Computed values

Zn3Sb4O6F6 in I-43m was studied in r2SCAN, where its mean Bader charge (Zn) equals 1.48 e, its mean Bader charge (Sb) equals 2.06 e, its mean Bader charge (O) equals -1.30 e and its mean Bader charge (F) equals -0.81 e.

Ca2Fe(BO3)2 in No. 2 was studied in r²SCAN+U, where its mean Bader charge (Ca) equals 1.63 e, its mean Bader charge (Fe) equals 1.50 e, its mean Bader charge (B) equals 2.40 e and its mean Bader charge (O) equals -1.59 e.

Within r2SCAN, TaVPd in No. 129 is found to have a mean Bader charge (Ta) of 0.49 e, a mean Bader charge (V) of 0.29 e and a mean Bader charge (Pd) of -0.79 e.

Ba2AcSbO6 in No. 12 was studied in r2SCAN, where its mean Bader charge (Ba) equals 1.58 e, its mean Bader charge (Ac) equals 2.23 e, its mean Bader charge (Sb) equals 3.02 e and its mean Bader charge (O) equals -1.40 e.

Within r²SCAN+rVV10, C10H10Br2HgN6O2 in No. 2 is found to have a mean Bader charge (Hg) of 0.80 e, a mean Bader charge (C) of 0.77 e, a mean Bader charge (O) of -1.25 e, a mean Bader charge (N) of -1.30 e, a mean Bader charge (H) of 0.27 e and a mean Bader charge (Br) of -0.44 e.

Within r2SCAN, ZrTa2B6 in No. 191 is found to have a mean Bader charge (Zr) of 1.63 e, a mean Bader charge (Ta) of 1.51 e and a mean Bader charge (B) of -0.77 e.

Within r²SCAN+U, RbPuVF6 in No. 74 is found to have a mean Bader charge (Rb) of 0.92 e, a mean Bader charge (Pu) of 2.33 e, a mean Bader charge (V) of 1.61 e and a mean Bader charge (F) of -0.81 e.

Within r2SCAN, MnRhPt2 in No. 65 is found to have a mean Bader charge (Mn) of 1.00 e, a mean Bader charge (Rh) of 0.05 e and a mean Bader charge (Pt) of -0.53 e.

Within r2SCAN, TlIn2GaF6 in No. 148 is found to have a mean Bader charge (Tl) of 0.78 e, a mean Bader charge (In) of 0.95 e, a mean Bader charge (Ga) of 2.17 e and a mean Bader charge (F) of -0.81 e.

Within r2SCAN, La2Pt6SnB in No. 166 is found to have a mean Bader charge (La) of 1.70 e, a mean Bader charge (Pt) of -0.72 e, a mean Bader charge (Sn) of 0.56 e and a mean Bader charge (B) of 0.36 e.

Tl2Sn3I8 in C2/m was studied in r²SCAN+rVV10, where its mean Bader charge (Tl) equals 0.62 e, its mean Bader charge (Sn) equals 0.98 e and its mean Bader charge (I) equals -0.52 e.

Zr3Pd2Al4 in No. 12 was studied in r2SCAN, where its mean Bader charge (Zr) equals 1.29 e, its mean Bader charge (Pd) equals -2.48 e and its mean Bader charge (Al) equals 0.27 e.

MnRhPd14 in No. 38 was studied in r2SCAN, where its mean Bader charge (Mn) equals 0.97 e, its mean Bader charge (Rh) equals -0.03 e and its mean Bader charge (Pd) equals -0.07 e.

Within r2SCAN, Ca2PtGa12 in No. 123 is found to have a mean Bader charge (Ca) of 1.39 e, a mean Bader charge (Pt) of -1.41 e and a mean Bader charge (Ga) of -0.11 e.

Within r2SCAN, Ba4Sr2Pd in No. 12 is found to have a mean Bader charge (Ba) of 0.41 e, a mean Bader charge (Sr) of 0.18 e and a mean Bader charge (Pd) of -2.01 e.

Eu5O4(SeO3)2Cl3 in No. 12 was studied in r2SCAN, where its mean Bader charge (Eu) equals 2.10 e, its mean Bader charge (Se) equals 2.12 e, its mean Bader charge (Cl) equals -0.77 e and its mean Bader charge (O) equals -1.24 e.